Computed values

| Crystal | Space group | System | Method | IP [eV] |
|---|---|---|---|---|
| Al3GaBAs5 (100) surface | Imm2 | 7.7-Å-thick slab | HSEsol | 5.4 |
| PbRa2TeO6 (110) surface | Fm-3m | 6.2-Å-thick slab | hybrid DFT (HSE06) | 5.9 |
| NiBa2F6 | - | slab cut parallel to the (0001) plane, ~9 Å thick, indexed on the ordered crystal's axes, outermost Ba replaced by Ca | rVV10 | 5.6 |
| SiGe | P-6m2 | (0001) surface, 6.4 Å film, hydrogen-capped | HSE06@PBE | 4.9 |
| Al5P3As2 | - | (010) film, about 8 Å thick ({110} on the underlying cubic axes), with Sb for the outermost As | DFT (r2SCAN) | 5.6 |
| SnCaSr (110) surface | F-43m | 13.6-Å-thick slab | SCAN | 3.3 |
| AlGeO3 (10-10) surface | P-31m | 16.8-Å-thick slab | LAK | 7.0 |
| Al4N3P | P3m1 | (11-20) surface, 8.2 Å film | DFT (r2SCAN) | 4.6 |